Computed values

compound  case  method  remark  max. recoil KE of any O slab atom [eV]  max. recoil KE of any Hf slab atom [eV]  max. recoil KE of any Cl slab atom [eV]
chlorinated monoclinic HfO₂(1̄11) (2.3 terminal Cl nm⁻², 6.9 bridging Cl nm⁻²)  one impact of a neutral 15 eV Ar atom, normal incidence, aimed at a point 0.1 Å from the middle of the widest gap between the top atoms, trajectory passing 0.14 Å from O 0.6 Å below the top and 1.89 Å from Hf 0.1 Å below the top, slab at 0 K  r2SCAN molecular dynamics  the total energy wasn't well conserved; one trajectory, not a mean  2.55  1.01  0.87